Calculated properties

| crystal | space group | method | result |
|---|---|---|---|
| In4PtBa | #63 | r2SCAN | Vzz(Ba) 7.17 ×10²¹ V/m²; asymmetry parameter η of the Ba EFG tensor 0.33; Ba NQCC (absolute value) 40.9 MHz; highest-frequency Ba NQR line 20.8 MHz |
| VSr2F6 | #14 | r2SCAN+U | Vzz(Sr) -4.71 ×10²¹ V/m²; asymmetry parameter η of the Sr EFG tensor 0.28; Sr NQCC (absolute value) 34.7 MHz; highest-frequency Sr NQR line 5.75 MHz; Vzz(V) -1.57 ×10²¹ V/m²; asymmetry parameter η of the V EFG tensor 0.66 |
| Sr5GaSi2 | I4/mcm | r2SCAN | Vzz(Ga) -6.74 ×10²¹ V/m²; asymmetry parameter η of the Ga EFG tensor 0.00; Ga NQCC (absolute value) 27.9 MHz; highest-frequency Ga NQR line 13.9 MHz; Vzz(Si) 2.46 ×10²¹ V/m²; asymmetry parameter η of the Si EFG tensor 0.62 |
| Sn2SrP2 | #166 | r2SCAN+rVV10 | Vzz(P) -3.10 ×10²¹ V/m²; asymmetry parameter η of the P EFG tensor 0.00 |
| Sr2GaSn3 | Pmm2 | r2SCAN | Vzz(Ga) -4.36 ×10²¹ V/m²; asymmetry parameter η of the Ga EFG tensor 0.07; Ga NQCC (absolute value) 18.0 MHz; highest-frequency Ga NQR line 9.02 MHz |
| CsNa2Y2BO11P2 | #63 | r2SCAN | Vzz(Cs) 5.11 ×10²¹ V/m²; asymmetry parameter η of the Cs EFG tensor 0.36; Cs NQCC (absolute value) 0.424 MHz; highest-frequency Cs NQR line 0.090 MHz; Vzz(Na) 1.92 ×10²¹ V/m²; asymmetry parameter η of the Na EFG tensor 0.48 |
| KGd(CO3)2 | C2/c | r2SCAN | Vzz(K) 0.72 ×10²¹ V/m²; asymmetry parameter η of the K EFG tensor 0.64; K NQCC (absolute value) 1.06 MHz; highest-frequency K NQR line 0.563 MHz; Vzz(Gd) -7.05 ×10²¹ V/m²; asymmetry parameter η of the Gd EFG tensor 1 |
| Zn2KGe2 | #139 | r2SCAN | Vzz(K) 0.77 ×10²¹ V/m²; asymmetry parameter η of the K EFG tensor 0.00; K NQCC (absolute value) 1.13 MHz; highest-frequency K NQR line 0.565 MHz; Vzz(Zn) -2.23 ×10²¹ V/m²; asymmetry parameter η of the Zn EFG tensor 0.00 |
| Pd4Ti3 | #148 | r2SCAN | Vzz(Ti) -1.69 ×10²¹ V/m²; asymmetry parameter η of the Ti EFG tensor 0.12; Ti NQCC (absolute value) 10.1 MHz; highest-frequency Ti NQR line 2.17 MHz |
| TbPd2Ge | Pnma | r2SCAN | Vzz(Pd) -5.83 ×10²¹ V/m²; asymmetry parameter η of the Pd EFG tensor 0.53; Pd NQCC (absolute value) 93.0 MHz; highest-frequency Pd NQR line 26.6 MHz; Vzz(Ge) 5.22 ×10²¹ V/m²; asymmetry parameter η of the Ge EFG tensor 0.75 |
| Ag5SiS4 | #59 | r2SCAN | Vzz(Si) -0.71 ×10²¹ V/m²; asymmetry parameter η of the Si EFG tensor 0.75 |
| SnCu2Ca2 | #71 | r2SCAN | Vzz(Ca) 1.04 ×10²¹ V/m²; asymmetry parameter η of the Ca EFG tensor 0.18; Ca NQCC (absolute value) 1.02 MHz; highest-frequency Ca NQR line 0.219 MHz; Vzz(Cu) 7.83 ×10²¹ V/m²; asymmetry parameter η of the Cu EFG tensor 0.04 |